compound & symmetry & system & theory & remark & solution energy of Si relative to bulk Si and N2 [eV] \\
\hline
NbN & P-6m2, #187 & Si at the N position & PBEsol on r2SCAN geometries & not checked against measurements & 5.65 \\